Computed values

monoclinic O3PbSn2 (space group P21/m) | LDA | volume 17.5 Å^3/atom